Computed values

formula; theory; shortest adsorbate-to-substrate Al–Zr bond distance [Å]; shortest bond from adsorbate Al to surface Al [Å]; shortest adsorbate-to-substrate O–Al bond distance [Å]; internal C-H bond length of the adsorbate [Å]; internal Al-O bond length of the adsorbate [Å]; internal C-O bond length of the adsorbate [Å]
AlH(CH₃O) on Al-terminated ZrAl₃(110) with the ZrAl₃-type (D0₂₃) structure; rev-vdW-DF2; 2.80; 2.86; 1.88; 1.10; 1.86; 1.44